First-principles data

Compound, Space group, System, Method, Remark, Result, measured
WVS2Te2, "P3m1, No. 156", -, HSE03, -, maximum local spin moment 1.063 μB, -
SrFe2ZrO6 (strontium iron zirconium oxide), "R32, No. 155", -, DFT (PBEsol), -, maximum local spin moment 3.685 μB, -
MnSe2 (manganese selenide), "Pa-3, No. 205", -, hybrid DFT (HSE06), -, maximum local spin moment 1.192 μB, "MnSe2 (cubic, Pa-3): ordered moment = 5 μB (for Mn, 4.2 K)"
Sr2Cr2SiO7, "P21, No. 4", -, DFT (r2SCAN), -, maximum local spin moment 2.810 μB, -
La3Ir8Ni intermetallic, "P63/mmc, No. 194", -, DFT (PBE), -, maximum local spin moment 0.000 μB, -
NiPO3, "C2/m, No. 12", -, rev-vdW-DF2, -, maximum local spin moment 1.517 μB, -
CdCl2-type NiCl2, -, external pressure of 1.5 GPa, PBE+D3(BJ), -, maximum local spin moment 1.437 μB, "NiCl2 (CdCl2 type, R-3m) at ambient pressure: ordered moment = 2.11 μB (for Ni)"
ilmenite-type SnMnO3, -, -, PBE+U, not the ground state, maximum local spin moment 4.515 μB, -
Zr2Mo5CrN8, P2/m, +2.4% biaxial strain in the (001) plane, DFT (PBEsol), doubtful, maximum local spin moment 1.583 μB; total energy per atom referenced to zero strain 21.10 meV atom⁻¹, -
CsAgMnO3 (cesium silver manganese oxide), "Cmcm, No. 63", -, PBE+U, -, maximum local spin moment 3.150 μB, -
Gd2RhGa8 intermetallic, "P4/mmm, No. 123", -, PBE+U, -, maximum local spin moment 6.910 μB, -
Na2CoGeO4, "Pmn21, No. 31", "AFM, alternating (001) planes", WC, -, maximum local spin moment 2.314 μB, "Na2CoGeO4 (phase not stated): ordered moment = 3 μB (for Co, 1.2 K)"